Formula & Space group & Functional & Remark & Highest zone-center phonon frequency [cm-1] \\
\hline
SiTe$_{3}$Y & P$\bar{3}$1m, trigonal & MACE-MPA-0+D3(BJ) (machine-learned potential) & without LO-TO splitting & 499 \\